DFT results

Crystal; Space group; Method; Result
H2 Pa2 S1 Se1; P-3m1; DFT (r2SCAN); product of resistivity and electron mean free path along the least favourable axis 66.3 ×10⁻¹⁶ Ω m²
Cr1 Pd4; I4/m; DFT (r2SCAN); product of resistivity and electron mean free path along the least favourable axis 11.9 ×10⁻¹⁶ Ω m²
Cu2 Sc1 Y1; P4/mmm; DFT (r2SCAN); product of resistivity and electron mean free path along the least favourable axis 14.9 ×10⁻¹⁶ Ω m²
Cr1 Fe2 Zn1; Cmm2; DFT (r2SCAN); "product of resistivity and electron mean free path along the least favourable axis 31.6 ×10⁻¹⁶ Ω m²; degree of spin polarization of the current 42 %"
SrGaN; P4/nmm; DFT (r2SCAN); product of resistivity and electron mean free path along the least favourable axis 64.4 ×10⁻¹⁶ Ω m²
Cu1 Nb1 Ni6; P-6m2; DFT (r2SCAN); product of resistivity and electron mean free path along the least favourable axis 22.6 ×10⁻¹⁶ Ω m²
Cu4 Sc1 Se4; I-42m; DFT (r2SCAN); product of resistivity and electron mean free path along the least favourable axis 25.5 ×10⁻¹⁶ Ω m²
As3 La4 S1; Cmmm; r²SCAN+rVV10; product of resistivity and electron mean free path along the least favourable axis 31.2 ×10⁻¹⁶ Ω m²
Pt1 Zn1 Zr4; I422; DFT (r2SCAN); product of resistivity and electron mean free path along the least favourable axis 21.4 ×10⁻¹⁶ Ω m²
Pd1 Si1 Zr1; Pnma; DFT (r2SCAN); product of resistivity and electron mean free path along the least favourable axis 193 ×10⁻¹⁶ Ω m²
Al1 Fe2 In1 Rh2 Ti2; P-4m2; DFT (r2SCAN); product of resistivity and electron mean free path along the least favourable axis 25.8 ×10⁻¹⁶ Ω m²
Bi1 La5 Sn2; I4/mcm; DFT (r2SCAN); "product of resistivity and electron mean free path along the least favourable axis 80.0 ×10⁻¹⁶ Ω m²; degree of spin polarization of the current 59 %"